Calculated properties

the tetragonal ZrPt7Ge2 (100) surface [I4/mmm] (8.0 Å thick film) was studied in DFT-r2SCAN, where its density of states within about 0.2 eV of the Fermi level equals 0.425 states/eV per atom.